{"formula": "reaction Rh(cod)(Cp)* + O* → Rh(cod)* + cyclo[CH(O)CHCHCHCH]* on Rh(211) precovered with 7.9 O per nm²", "case": "1.78 nm² cell, cod: 1,5-cyclooctadiene", "xc": "harmonic transition-state theory on optB88-vdW//rev-vdW-DF2", "remark": "the same calculation in rev-vdW-DF2 missed its lab check on clean surfaces' barriers; the surface itself rearranges; the layer rearranges into a higher form than its reference, and a lower one may exist; an adsorbate's ring lies on the surface, and has nearly left its metal; the barrier may be too high, as the path starts above the reactants' lowest state; the barrier may be too low, as DFT didn't follow the whole path; DFT didn't follow the whole path; may be too fast, as any rise to the separated fragments isn't counted", "log10 of the forward rate constant in s⁻¹ (200 °C, per site at unit coverages)": -2.5, "log10 of the forward rate constant in s⁻¹ (300 °C, per site at unit coverages)": 0.4, "log10 of the forward rate constant in s⁻¹ (400 °C, per site at unit coverages)": 2.5}
{"formula": "reaction Ir(EtCp)(chd)* → Ir(cyclo[C(CHCH3)CHCHCHCH])(chd)* + H* on Ir(211) precovered with 7.7 CO per nm²", "case": "1.82 nm² cell, chd: 1,3-cyclohexadiene", "xc": "harmonic transition-state theory on r²SCAN+rVV10//rev-vdW-DF2", "remark": "the same calculation in rev-vdW-DF2 missed its lab check on clean surfaces' barriers; an adsorbate's ring lies on the surface, and has nearly left its metal; the barrier may be far too high, as the path may not begin at the reactant's lowest pose; may be too fast, as any rise to the separated fragments isn't counted", "log10 of the forward rate constant in s⁻¹ (200 °C)": -0.1, "log10 of the forward rate constant in s⁻¹ (300 °C)": 2.1, "log10 of the forward rate constant in s⁻¹ (400 °C)": 3.6}
{"formula": "the reaction Ru(C6H6)(chd)* → Ru(cyclo[CH2CHCHCHCHCH])(C6H6)* + H* on Ru(0001) precovered with 7.5 CO per nm²", "case": "1.59 nm² cell, chd: 1,3-cyclohexadiene", "xc": "harmonic transition-state theory on rev-vdW-DF2", "remark": "this method missed its lab check on clean surfaces' barriers; may be too fast, as any rise to the separated fragments isn't counted", "log10 of the forward rate constant in s⁻¹ (200 °C)": 3.6, "log10 of the forward rate constant in s⁻¹ (300 °C)": 5.3, "log10 of the forward rate constant in s⁻¹ (400 °C)": 6.5}
{"formula": "elementary step Ru(CO)2* → Ru(CO)* + CO* on RuAl(110) with mixed Al/Ru termination", "xc": "harmonic transition-state theory on r²SCAN+rVV10//rev-vdW-DF2", "remark": "the same calculation in rev-vdW-DF2 missed its lab check on barriers; the slab's lower magnetic state isn't used", "log10 of the forward rate constant in s⁻¹ (200 °C)": 8.8, "log10 of the forward rate constant in s⁻¹ (300 °C)": 9.6, "log10 of the forward rate constant in s⁻¹ (400 °C)": 10.2, "log10 of the backward rate constant in s⁻¹ (300 °C, per site at unit coverages)": 12.7}
{"formula": "the reaction Mo(C6H6)2* + O* → Mo(cyclo[CCHCHCHCHCH])(C6H6)* + OH* on Mo(321) precovered with 10.8 O per nm²", "case": "1.67 nm² cell", "xc": "harmonic transition-state theory on r²SCAN+rVV10//rev-vdW-DF2", "remark": "the same calculation in rev-vdW-DF2 missed its lab check on clean surfaces' barriers; includes a transfer of charge that depends on the cell, and is probably overstated; an adsorbed state may be short-lived; it may split as it lands; the barrier may be too high, as the path starts above the reactants' lowest state; may be too fast, as any rise to the separated fragments isn't counted", "log10 of the forward rate constant in s⁻¹ (200 °C, per site at unit coverages)": -11.3, "log10 of the forward rate constant in s⁻¹ (300 °C, per site at unit coverages)": -7.3, "log10 of the forward rate constant in s⁻¹ (400 °C, per site at unit coverages)": -4.5}